{"compound": "hexagonal Ru(0001) deposited on cubic AlAs(110), coincidence cell 3", "method": "r2SCAN+rVV10", "remark": "this method failed a lab check: work of separation", "work of separation W_sep [J/m^2]": 2.66}
{"compound": "orthorhombic SrGa2Te4(010) deposited on trigonal MgBr2(0001)", "method": "r2SCAN+rVV10", "work of separation W_sep [J/m^2]": 0.199, "shortest interfacial contact distance [Å]": 3.45, "interface dipole (ID) [eV]": 0.348}
{"compound": "hexagonal CdSe(11-20) deposited on trigonal La2O3(01-11), coincidence cell 2", "method": "r2SCAN+rVV10", "work of separation W_sep [J/m^2]": 0.504, "shortest interfacial contact distance [Å]": 2.17, "interface dipole (ID) [eV]": 1.09}
{"compound": "Fm-3m Al(100) on Fm-3m NbC(100), fit 2", "method": "r2SCAN+rVV10", "work of separation W_sep [J/m^2]": 1.66, "shortest interfacial contact distance [Å]": 2.02, "contact potential difference Φ(Al) − Φ(NbC) [eV]": 0.567}
{"compound": "fcc Pt(111) deposited on cubic ZrO2(111)", "method": "r2SCAN+rVV10", "remark": "this method failed a lab check: work of separation", "work of separation W_sep [J/m^2]": 1.27}
{"compound": "rhombohedral RbLuO2(0001) deposited on cubic CeO2(111)", "method": "r2SCAN+rVV10", "work of separation W_sep [J/m^2]": 0.493, "shortest interfacial contact distance [Å]": 3.27, "interface dipole (ID) [eV]": -3.10}
{"compound": "cubic ZnSe(100) deposited on tetragonal MgF2(100)", "method": "r2SCAN+rVV10", "work of separation W_sep [J/m^2]": 0.211, "shortest interfacial contact distance [Å]": 2.32, "interface dipole (ID) [eV]": 0.126}
{"compound": "cubic Pd13Te3(111) deposited on rhombohedral Bi(0001)", "method": "r2SCAN+rVV10", "work of separation W_sep [J/m^2]": 2.05, "shortest interfacial contact distance [Å]": 2.68, "contact potential difference Φ(Pd13Te3) − Φ(Bi) [eV]": 0.568}